According to GGA-PBEsol, CuAu-type NiPt (no spin) (remark: doubtful) has a density of states within about 0.4 eV of the Fermi energy of 1.725 states/eV per atom.